First-principles data

reaction MoHCp(CO)3(g) + 3/4 CH3OH(g) → Mo(s) + CpH(g) + 3/8 CH2CHCCH(g) + 3/2 CO2(g) + 3/4 HCHO(g) / ωB97M-V with measured sublimation enthalpies (remark: this method missed its lab check) / enthalpy change of the reaction at 298 K 0.21 eV
methylated amorphous SiO2 (a model of SiOCH), with 2.8 Si-CH3 and 1.4 OH per nm², reaction O-H* + MoCl5 → O-MoCl4* + HCl at a full inhibitor layer of (dimethylamino)trimethylsilane (bound by SiMe3(NMe2) + H* → SiC3H9* + C2H7N; 0.7 per nm²), 1.45 nm² cell, gas at 10 Pa / transition-state theory on optB88-vdW//r²SCAN+rVV10 (remark: not checked against measurements; one patch of a glass that a learned potential made; the slab may have a lower form; with estimated vibrations) / log10 of the net turnover frequency in s⁻¹ at 250 °C, neglecting competing reactions -14.5 / log10 of the net turnover frequency in s⁻¹ at 400 °C, neglecting competing reactions -11.5 / log10 of the net turnover frequency in s⁻¹ at 550 °C, neglecting competing reactions -9.6